Relaxed structures from a DFT study of N on Si's site near the interface of pseudomorphic Si0.75Ge0.25 on Si(001)

They can include metastable forms and reference structures, such as a clean host or a free molecule. Learned potentials proposed many of the starting structures, and made any amorphous part.

A periodic cell (Ge30NSi209, charge +1), relaxed in r2SCAN:
240
Lattice="12.174 0 0 0 12.174 0 0 0 32.9198" pbc="T T T"
Si 7.921 0.59 0.701
Si 11.567 1.847 0.704
Si 3.04 3.025 0.72
Si 6.683 4.278 0.699
Ge 10.345 5.466 0.727
Si 1.831 6.681 0.717
Si 5.472 7.918 0.711
Ge 9.125 9.127 0.721
Ge 0.632 10.302 0.697
Si 4.273 11.559 0.721
Ge 0.02 0.017 2.098
Si 3.663 1.206 2.092
Ge 7.311 2.433 2.096
Si 10.967 3.621 2.123
Si 2.406 4.843 2.071
Si 6.108 6.101 2.064
Si 9.755 7.303 2.131
Si 1.233 8.476 2.12
Si 4.861 9.73 2.094
Si 8.484 10.967 2.104
Ge 4.251 5.486 3.446
Si 7.915 6.698 3.448
Si 1.871 0.595 3.482
Si 5.473 1.782 3.477
Si 9.163 3.006 3.497
Si 0.605 4.267 3.474
Si 11.585 7.886 3.491
Si 3.048 9.125 3.477
Si 6.677 10.337 3.469
Ge 10.325 11.546 3.516
Si 7.301 8.504 4.805
Si 2.474 10.959 4.845
Si 9.721 1.213 4.918
Ge 1.214 2.424 4.878
Ge 4.868 3.614 4.885
Ge 8.536 4.864 4.863
Si 0.009 6.071 4.875
Si 3.617 7.305 4.852
Si 10.994 9.694 4.863
Si 6.091 12.155 4.856
Si 1.832 6.672 6.243
Ge 5.485 7.866 6.215
Ge 9.141 9.066 6.219
Si 4.274 11.585 6.225
Si 7.889 0.584 6.251
Si 11.543 1.8 6.279
Si 3.033 3.037 6.298
Si 6.709 4.236 6.267
Si 10.383 5.455 6.264
Ge 0.653 10.335 6.265
Si 3.649 1.205 7.627
Si 7.31 2.413 7.614
Si 10.976 3.638 7.639
Si 2.431 4.868 7.641
Si 6.087 6.035 7.635
Si 9.729 7.242 7.636
Si 1.256 8.467 7.644
Ge 4.887 9.752 7.631
Si 0.01 0.009 7.657
Ge 8.521 10.92 7.678
Si 1.842 0.604 9.012
Si 5.503 1.789 8.967
Si 9.142 2.975 8.975
Si 0.617 4.254 9.018
Si 4.27 5.437 9.001
Si 7.902 6.642 8.987
Ge 11.564 7.904 9.016
Si 10.385 11.551 9.033
Ge 3.074 9.083 9.091
Si 6.689 10.254 9.082
Si 8.541 4.836 10.321
Si 9.753 1.197 10.378
Si 1.265 2.442 10.372
Si 4.837 3.602 10.352
Si 0.023 6.068 10.396
Si 10.956 9.749 10.423
Si 2.385 10.955 10.398
Ge 6.111 12.154 10.391
Ge 3.747 7.19 10.548
Ge 7.27 8.385 10.521
Si 6.78 3.992 11.546
Si 7.955 0.608 11.76
Ge 11.603 1.802 11.758
Si 3.057 3.044 11.779
Ge 10.32 5.514 11.755
Si 1.798 6.665 11.806
Si 9.131 9.165 11.781
Si 0.601 10.334 11.785
Ge 4.226 11.541 11.781
Si 5.561 7.644 12.132
Si 2.601 4.924 13.145
Si 9.533 7.307 13.137
Si 1.175 8.504 13.143
Si 3.628 1.225 13.156
Si 7.354 2.438 13.158
Ge 11.027 3.688 13.182
Ge 4.858 9.669 13.215
Si 8.509 10.971 13.171
Si 0.008 12.137 13.17
N 5.972 6.424 13.455
Si 4.54 5.695 14.386
Si 7.552 6.713 14.386
Si 1.826 0.592 14.522
Ge 5.478 1.86 14.53
Si 9.138 3.11 14.533
Si 0.75 4.308 14.519
Ge 11.443 7.922 14.505
Si 10.341 11.571 14.519
Si 2.964 9.123 14.569
Si 6.696 10.387 14.567
Si 4.934 3.801 15.825
Si 8.404 4.946 15.806
Si 6.077 0.015 15.933
Ge 9.718 1.245 15.908
Ge 1.241 2.448 15.908
Ge 0.007 6.087 15.915
Si 3.67 7.321 15.886
Si 7.269 8.534 15.887
Si 10.92 9.777 15.917
Si 2.413 10.968 15.909
Si 3.11 3.137 17.223
Si 10.262 5.505 17.213
Si 7.879 0.621 17.302
Si 11.558 1.86 17.299
Si 6.699 4.292 17.278
Si 1.861 6.718 17.279
Si 5.46 7.963 17.277
Si 9.103 9.133 17.257
Si 0.586 10.375 17.267
Si 4.24 11.588 17.269
Si 12.162 0.024 18.638
Si 3.669 1.279 18.597
Si 7.293 2.461 18.643
Si 10.905 3.694 18.61
Si 2.439 4.897 18.637
Si 6.078 6.125 18.629
Si 9.727 7.319 18.62
Si 1.224 8.551 18.623
Si 4.855 9.776 18.648
Si 8.501 10.959 18.635
Si 1.832 0.656 19.966
Si 5.472 1.851 20.001
Si 9.117 3.062 20.003
Si 0.583 4.292 19.966
Si 4.26 5.506 20.001
Si 7.905 6.719 19.994
Si 11.565 7.925 19.975
Si 3.033 9.162 20.003
Si 6.684 10.368 20.008
Si 10.335 11.576 19.991
Si 1.197 2.465 21.337
Si 12.17 6.108 21.349
Si 10.953 9.75 21.346
Si 2.433 11 21.346
Si 6.08 0.023 21.363
Si 9.728 1.23 21.356
Si 4.862 3.677 21.361
Si 8.511 4.891 21.359
Si 3.646 7.331 21.36
Si 7.298 8.54 21.363
Si 7.907 0.625 22.723
Si 11.558 1.841 22.712
Si 3.026 3.067 22.708
Si 6.689 4.277 22.724
Si 10.344 5.495 22.714
Si 1.82 6.714 22.717
Si 5.473 7.93 22.724
Si 9.13 9.145 22.718
Si 0.605 10.373 22.706
Si 4.254 11.587 22.721
Si 12.167 0.016 24.077
Si 3.64 1.24 24.076
Si 7.299 2.449 24.084
Si 10.951 3.666 24.077
Si 2.426 4.887 24.08
Si 6.081 6.102 24.086
Si 9.737 7.317 24.08
Si 1.213 8.544 24.073
Si 4.864 9.758 24.081
Si 8.519 10.97 24.082
Si 1.82 0.622 25.441
Si 5.47 1.839 25.44
Si 9.128 3.054 25.444
Si 0.603 4.273 25.442
Si 4.255 5.488 25.443
Si 7.912 6.705 25.444
Si 11.564 7.928 25.44
Si 3.039 9.144 25.441
Si 6.692 10.358 25.443
Si 10.345 11.579 25.445
Si 6.08 0.01 26.804
Si 9.736 1.229 26.81
Si 1.213 2.447 26.807
Si 4.865 3.661 26.806
Si 8.518 4.876 26.808
Si 12.17 6.099 26.805
Si 3.647 7.315 26.802
Si 7.304 8.53 26.805
Si 10.954 9.75 26.806
Si 2.431 10.969 26.804
Si 7.907 0.615 28.168
Si 11.565 1.836 28.173
Si 3.043 3.05 28.169
Si 6.691 4.263 28.17
Si 10.345 5.481 28.168
Si 1.825 6.703 28.167
Si 5.477 7.915 28.162
Si 9.129 9.138 28.169
Si 0.609 10.355 28.167
Si 4.257 11.572 28.169
Si 0.004 0.006 29.53
Si 3.652 1.224 29.536
Si 7.298 2.436 29.536
Si 10.956 3.659 29.54
Si 2.435 4.877 29.53
Si 6.078 6.088 29.529
Si 9.732 7.305 29.527
Si 1.219 8.528 29.531
Si 4.872 9.739 29.523
Si 8.52 10.964 29.532
Si 1.829 0.609 30.898
Si 5.476 1.826 30.907
Si 9.126 3.039 30.898
Si 0.617 4.264 30.897
Si 4.256 5.478 30.902
Si 7.903 6.695 30.888
Si 11.563 7.907 30.883
Si 3.054 9.125 30.891
Si 6.692 10.349 30.891
Si 10.352 11.573 30.89
Si 8.496 4.864 32.246
Si 7.277 8.514 32.247
Si 10.954 9.734 32.227
Si 2.475 10.958 32.245
Si 9.744 1.217 32.268
Si 1.221 2.435 32.262
Si 4.857 3.651 32.271
Si 0.018 6.095 32.255
Si 3.649 7.302 32.271
Si 6.09 12.168 32.266

A periodic cell (Ge30NSi209, charge +1), relaxed in r2SCAN:
240
Lattice="12.174 0 0 0 12.174 0 0 0 32.9198" pbc="T T T"
Si 7.929 0.6 0.7
Si 11.575 1.858 0.703
Si 3.05 3.035 0.719
Si 6.691 4.288 0.699
Ge 10.355 5.478 0.725
Si 1.842 6.693 0.72
Si 5.48 7.931 0.715
Ge 9.131 9.139 0.724
Ge 0.638 10.315 0.701
Si 4.279 11.57 0.725
Ge 0.029 0.032 2.101
Si 3.673 1.221 2.095
Ge 7.324 2.445 2.094
Si 10.982 3.636 2.119
Si 2.423 4.856 2.07
Si 6.121 6.113 2.064
Si 9.767 7.315 2.13
Si 1.25 8.492 2.123
Si 4.873 9.746 2.099
Si 8.494 10.982 2.106
Ge 4.266 5.504 3.448
Si 7.928 6.714 3.448
Si 1.878 0.617 3.486
Si 5.486 1.8 3.476
Si 9.177 3.029 3.492
Si 0.622 4.281 3.47
Si 11.6 7.902 3.487
Si 3.061 9.153 3.488
Si 6.687 10.361 3.476
Ge 10.331 11.572 3.519
Si 7.318 8.524 4.802
Si 6.107 0.009 4.863
Si 9.735 1.246 4.918
Ge 1.225 2.444 4.886
Ge 4.889 3.634 4.886
Ge 8.55 4.881 4.864
Si 0.028 6.085 4.864
Si 3.636 7.328 4.852
Si 11.012 9.715 4.853
Si 2.496 10.995 4.858
Si 1.848 6.689 6.234
Ge 5.504 7.893 6.217
Ge 9.162 9.092 6.208
Si 4.29 11.642 6.248
Si 7.901 0.642 6.254
Si 11.55 1.836 6.291
Si 3.053 3.054 6.294
Si 6.725 4.26 6.276
Si 10.406 5.47 6.254
Ge 0.664 10.364 6.262
Si 7.318 2.452 7.647
Si 2.451 4.881 7.625
Si 6.108 6.064 7.638
Si 9.759 7.261 7.611
Si 1.275 8.489 7.628
Ge 4.91 9.79 7.622
Ge 8.557 10.97 7.638
Si 0.027 0.037 7.657
Si 3.698 1.269 7.673
Si 10.966 3.665 7.658
Si 1.867 0.623 9.006
Si 9.126 3.058 9.025
Si 0.64 4.264 8.999
Si 4.281 5.444 8.991
Si 7.945 6.673 8.967
Ge 11.585 7.928 9.002
Si 6.726 10.351 9.033
Si 10.394 11.597 9.031
Si 5.518 1.919 9.065
Ge 3.09 9.104 9.073
Ge 6.135 0.036 10.392
Si 9.741 1.237 10.377
Si 1.278 2.45 10.359
Si 8.491 4.891 10.381
Si 0.065 6.083 10.366
Ge 7.329 8.485 10.406
Si 10.977 9.779 10.401
Si 2.411 10.967 10.387
Si 4.93 3.756 10.488
Ge 3.781 7.203 10.509
Ge 11.609 1.808 11.745
Ge 10.356 5.543 11.712
Si 7.932 0.731 11.792
Si 3.085 3.01 11.759
Si 1.834 6.673 11.787
Si 9.151 9.213 11.758
Si 0.623 10.342 11.765
Ge 4.273 11.479 11.771
Si 6.703 4.605 11.916
Si 5.712 7.591 11.95
N 6.44 6.174 12.892
Si 3.638 1.174 13.142
Si 7.296 2.608 13.133
Si 2.425 4.827 13.11
Si 9.658 7.355 13.098
Si 1.215 8.507 13.118
Si 8.508 11.029 13.138
Ge 10.958 3.679 13.155
Ge 4.935 9.555 13.19
Si 0.01 12.134 13.155
Si 7.691 6.627 14.198
Si 1.831 0.558 14.507
Ge 5.485 1.824 14.506
Si 9.103 3.072 14.538
Ge 11.511 7.939 14.495
Si 3.002 9.092 14.53
Si 6.724 10.362 14.537
Si 10.345 11.558 14.502
Si 0.63 4.249 14.555
Si 3.998 5.386 14.715
Si 8.403 4.922 15.774
Si 7.246 8.434 15.764
Ge 9.709 1.212 15.897
Ge 1.214 2.391 15.91
Si 4.87 3.629 15.941
Ge 12.148 6.076 15.916
Si 3.612 7.321 15.934
Si 10.916 9.762 15.903
Si 2.421 10.928 15.889
Si 6.078 12.15 15.91
Si 10.231 5.486 17.216
Si 5.477 7.908 17.245
Si 9.073 9.065 17.191
Si 7.87 0.585 17.287
Si 11.533 1.819 17.305
Si 3.023 3.044 17.311
Si 6.69 4.278 17.265
Si 1.796 6.679 17.324
Si 0.584 10.348 17.255
Si 4.24 11.552 17.254
Si 3.651 1.199 18.638
Si 7.288 2.433 18.624
Si 10.896 3.67 18.602
Si 6.068 6.091 18.63
Si 9.707 7.301 18.613
Si 1.199 8.538 18.64
Si 4.858 9.731 18.618
Si 8.484 10.902 18.593
Si 12.156 12.161 18.638
Si 2.418 4.864 18.667
Si 1.807 0.608 19.993
Si 5.469 1.826 19.997
Si 9.106 3.036 19.994
Si 0.556 4.266 19.985
Si 4.252 5.48 20.008
Si 7.894 6.696 19.994
Si 11.538 7.903 19.982
Si 3.035 9.131 19.992
Si 6.678 10.334 19.99
Si 10.315 11.529 19.968
Si 9.719 1.194 21.336
Si 1.187 2.436 21.344
Si 4.857 3.649 21.362
Si 8.503 4.865 21.355
Si 12.152 6.089 21.356
Si 3.638 7.308 21.362
Si 7.287 8.516 21.362
Si 10.938 9.729 21.352
Si 2.429 10.957 21.356
Si 6.08 12.168 21.351
Si 7.902 0.601 22.716
Si 11.542 1.812 22.707
Si 3.019 3.046 22.71
Si 6.683 4.257 22.724
Si 10.329 5.475 22.719
Si 1.809 6.695 22.717
Si 5.465 7.911 22.725
Si 9.116 9.124 22.721
Si 0.596 10.344 22.71
Si 4.253 11.567 22.717
Si 3.639 1.221 24.074
Si 7.297 2.429 24.08
Si 10.943 3.643 24.074
Si 2.421 4.87 24.079
Si 6.077 6.085 24.085
Si 9.728 7.3 24.084
Si 1.207 8.522 24.08
Si 4.862 9.741 24.083
Si 8.515 10.954 24.084
Si 12.164 12.169 24.077
Si 1.817 0.609 25.439
Si 5.468 1.825 25.439
Si 9.122 3.039 25.444
Si 0.597 4.257 25.439
Si 4.25 5.476 25.442
Si 7.905 6.692 25.448
Si 11.557 7.912 25.444
Si 3.035 9.132 25.441
Si 6.689 10.347 25.446
Si 10.342 11.564 25.445
Si 6.08 0.001 26.805
Si 9.737 1.218 26.81
Si 1.214 2.436 26.806
Si 4.866 3.651 26.804
Si 8.516 4.865 26.808
Si 12.168 6.085 26.806
Si 3.647 7.306 26.802
Si 7.303 8.521 26.808
Si 10.954 9.739 26.809
Si 2.431 10.96 26.804
Si 7.907 0.609 28.168
Si 11.566 1.83 28.173
Si 3.043 3.045 28.168
Si 6.69 4.257 28.17
Si 10.343 5.475 28.169
Si 1.824 6.697 28.166
Si 5.476 7.91 28.164
Si 9.129 9.133 28.172
Si 0.609 10.35 28.168
Si 4.257 11.567 28.17
Si 0.008 0.003 29.531
Si 3.656 1.222 29.536
Si 7.303 2.433 29.536
Si 10.961 3.656 29.541
Si 2.44 4.875 29.53
Si 6.082 6.086 29.53
Si 9.737 7.302 29.529
Si 1.223 8.526 29.531
Si 4.874 9.738 29.525
Si 8.523 10.962 29.534
Si 1.833 0.612 30.898
Si 5.48 1.828 30.907
Si 9.13 3.042 30.898
Si 0.621 4.268 30.898
Si 4.261 5.482 30.902
Si 7.907 6.698 30.889
Si 11.568 7.91 30.884
Si 3.057 9.128 30.893
Si 6.695 10.352 30.893
Si 10.356 11.575 30.891
Si 8.505 4.869 32.246
Si 7.285 8.52 32.25
Si 10.962 9.739 32.23
Si 2.481 10.964 32.248
Si 6.097 0 32.268
Si 9.753 1.221 32.267
Si 1.23 2.441 32.262
Si 4.867 3.656 32.27
Si 0.029 6.102 32.256
Si 3.659 7.309 32.273

A periodic cell (Ge30NSi209, net moment 1 μB), relaxed in r2SCAN:
240
Lattice="12.174 0 0 0 12.174 0 0 0 32.9198" pbc="T T T"
Si 7.917 0.596 0.704
Si 11.564 1.852 0.708
Si 3.039 3.031 0.725
Si 6.681 4.284 0.703
Ge 10.344 5.471 0.731
Si 1.83 6.686 0.724
Si 5.47 7.926 0.719
Ge 9.122 9.134 0.728
Ge 0.628 10.309 0.706
Si 4.268 11.566 0.729
Ge 0.014 0.024 2.109
Si 3.657 1.215 2.102
Ge 7.31 2.44 2.101
Si 10.966 3.628 2.127
Si 2.407 4.849 2.078
Si 6.106 6.107 2.069
Si 9.752 7.308 2.135
Si 1.233 8.483 2.128
Si 4.859 9.74 2.104
Si 8.478 10.977 2.11
Si 1.861 0.61 3.495
Si 5.47 1.794 3.484
Si 9.16 3.019 3.504
Si 0.603 4.273 3.481
Ge 4.25 5.496 3.455
Si 7.912 6.707 3.454
Si 11.582 7.893 3.497
Si 3.044 9.141 3.49
Si 6.672 10.353 3.483
Ge 10.313 11.563 3.526
Si 7.299 8.514 4.811
Si 6.09 0.001 4.87
Si 9.714 1.232 4.931
Ge 1.201 2.435 4.899
Ge 4.868 3.626 4.896
Ge 8.53 4.874 4.874
Si 0.005 6.076 4.878
Si 3.616 7.319 4.86
Si 10.986 9.704 4.863
Si 2.474 10.979 4.86
Si 1.827 6.681 6.245
Ge 5.484 7.881 6.227
Ge 9.138 9.078 6.226
Si 4.269 11.624 6.245
Si 7.881 0.623 6.271
Si 11.523 1.828 6.309
Si 3.03 3.047 6.306
Si 6.705 4.25 6.286
Si 10.38 5.462 6.272
Ge 0.638 10.357 6.265
Si 2.427 4.874 7.642
Si 9.726 7.247 7.638
Si 1.241 8.484 7.631
Ge 4.888 9.779 7.631
Si 0.001 0.025 7.669
Si 3.669 1.245 7.667
Si 7.3 2.439 7.653
Si 10.932 3.657 7.681
Si 6.081 6.051 7.651
Ge 8.525 10.945 7.667
Si 1.841 0.619 9.014
Si 5.492 1.885 9.045
Si 0.61 4.26 9.016
Si 4.259 5.435 9.01
Si 7.91 6.651 8.997
Ge 11.56 7.916 9.017
Si 10.37 11.58 9.047
Si 9.087 3.057 9.057
Ge 3.054 9.11 9.066
Si 6.693 10.313 9.071
Ge 6.118 0.023 10.399
Si 9.725 1.227 10.388
Si 1.259 2.448 10.372
Si 8.426 4.881 10.435
Si 0.026 6.073 10.391
Si 10.948 9.762 10.422
Si 2.387 10.967 10.396
Si 4.901 3.701 10.463
Ge 3.724 7.218 10.499
Ge 7.282 8.434 10.469
Ge 10.315 5.526 11.736
Si 7.925 0.701 11.799
Ge 11.592 1.806 11.755
Si 3.062 3.031 11.763
Si 1.811 6.654 11.798
Si 9.122 9.184 11.785
Si 0.604 10.332 11.778
Ge 4.247 11.505 11.778
Si 6.609 4.508 11.93
Si 5.584 7.602 11.999
Si 3.638 1.203 13.149
Si 7.304 2.569 13.134
Si 2.564 4.882 13.142
Si 9.578 7.32 13.129
Si 1.197 8.496 13.126
Ge 10.999 3.689 13.177
N 6.088 6.085 13.162
Ge 4.897 9.595 13.197
Si 8.502 11.012 13.152
Si 0.009 12.135 13.162
Si 4.518 5.569 14.343
Si 7.642 6.63 14.339
Si 1.835 0.571 14.509
Ge 5.494 1.837 14.523
Si 9.116 3.09 14.53
Si 0.723 4.282 14.511
Ge 11.476 7.919 14.498
Si 2.992 9.09 14.548
Si 6.715 10.356 14.548
Si 10.343 11.56 14.509
Si 4.915 3.748 15.833
Si 8.444 4.925 15.817
Si 3.715 7.265 15.825
Si 7.271 8.467 15.822
Ge 9.72 1.228 15.896
Ge 1.242 2.424 15.899
Ge 0.018 6.072 15.906
Si 10.927 9.764 15.904
Si 2.427 10.938 15.89
Si 6.083 12.155 15.915
Si 3.103 3.1 17.232
Si 10.285 5.486 17.222
Si 1.895 6.688 17.243
Si 5.475 7.928 17.242
Si 9.1 9.091 17.219
Si 7.882 0.593 17.287
Si 11.561 1.836 17.29
Si 6.702 4.272 17.255
Si 0.597 10.353 17.253
Si 4.247 11.562 17.256
Si 12.171 0 18.628
Si 3.671 1.245 18.596
Si 7.297 2.44 18.625
Si 10.921 3.67 18.609
Si 2.446 4.875 18.628
Si 6.086 6.1 18.613
Si 9.735 7.303 18.611
Si 1.243 8.522 18.597
Si 4.865 9.743 18.621
Si 8.503 10.924 18.608
Si 1.835 0.63 19.965
Si 5.477 1.832 19.989
Si 9.12 3.042 19.99
Si 0.593 4.274 19.964
Si 4.268 5.487 19.989
Si 7.911 6.7 19.982
Si 11.579 7.908 19.959
Si 3.043 9.139 19.985
Si 6.689 10.343 19.989
Si 10.337 11.548 19.971
Si 6.087 0.002 21.347
Si 9.732 1.206 21.339
Si 1.206 2.446 21.332
Si 8.515 4.872 21.348
Si 0 6.092 21.341
Si 10.962 9.731 21.334
Si 2.439 10.974 21.337
Si 4.868 3.658 21.352
Si 3.652 7.312 21.35
Si 7.302 8.52 21.353
Si 7.912 0.607 22.712
Si 11.56 1.824 22.7
Si 3.033 3.052 22.704
Si 6.694 4.262 22.716
Si 10.347 5.481 22.706
Si 1.824 6.7 22.709
Si 5.477 7.915 22.716
Si 9.136 9.128 22.706
Si 0.61 10.356 22.699
Si 4.26 11.571 22.71
Si 12.172 0.003 24.07
Si 3.646 1.225 24.069
Si 7.304 2.434 24.075
Si 10.954 3.652 24.068
Si 2.43 4.874 24.074
Si 6.085 6.088 24.079
Si 9.74 7.304 24.074
Si 1.217 8.53 24.069
Si 4.869 9.744 24.075
Si 8.524 10.955 24.074
Si 1.823 0.613 25.435
Si 5.474 1.828 25.435
Si 9.13 3.043 25.438
Si 0.605 4.263 25.436
Si 4.257 5.479 25.439
Si 7.914 6.696 25.44
Si 11.565 7.917 25.436
Si 3.042 9.135 25.436
Si 6.696 10.348 25.438
Si 10.348 11.568 25.439
Si 6.084 0.001 26.801
Si 9.739 1.22 26.806
Si 1.216 2.439 26.803
Si 4.868 3.652 26.802
Si 8.519 4.867 26.804
Si 12.171 6.089 26.802
Si 3.649 7.307 26.799
Si 7.305 8.522 26.802
Si 10.956 9.742 26.803
Si 2.433 10.961 26.8
Si 7.908 0.61 28.166
Si 11.566 1.831 28.171
Si 3.044 3.045 28.167
Si 6.692 4.258 28.168
Si 10.345 5.476 28.167
Si 1.826 6.699 28.165
Si 5.477 7.911 28.162
Si 9.13 9.134 28.168
Si 0.61 10.35 28.166
Si 4.258 11.567 28.167
Si 0.004 0.002 29.53
Si 3.652 1.221 29.535
Si 7.299 2.432 29.535
Si 10.957 3.655 29.54
Si 2.436 4.873 29.53
Si 6.079 6.085 29.53
Si 9.733 7.302 29.528
Si 1.22 8.525 29.531
Si 4.871 9.736 29.524
Si 8.52 10.961 29.533
Si 1.828 0.609 30.9
Si 5.475 1.826 30.908
Si 9.125 3.039 30.898
Si 0.616 4.265 30.899
Si 4.256 5.479 30.904
Si 7.902 6.696 30.89
Si 11.563 7.908 30.885
Si 3.053 9.126 30.895
Si 6.69 10.35 30.894
Si 10.351 11.573 30.892
Si 8.496 4.866 32.248
Si 10.953 9.736 32.232
Si 9.743 1.218 32.27
Si 1.22 2.437 32.266
Si 4.857 3.652 32.273
Si 0.018 6.097 32.258
Si 3.649 7.304 32.276
Si 7.276 8.516 32.252
Si 2.472 10.96 32.251
Si 6.087 12.17 32.27
